Simulation summary

vdW-DF2 gives the SiH4/NiAl(110) adsorption system with a bare substrate (coverage 1.08 × 10¹⁴ cm⁻², molecular state) (remark: partly dissociated, with a bond stretched by over 18%) a length of the shortest adsorbate-to-surface H-Ni bond of 1.60 Å.